Simulation summary

ZrSn2O4 (#139) by AFQMC on cohesion (with the RPA's size correction) => AFQMC cohesive energy 5.74 eV atom⁻¹, correlation fraction of the cohesive energy (E_coh^corr/E_coh) 40 %
SrCu2RhN3 (#129) by r2SCAN => ΔEf -0.07 eV atom⁻¹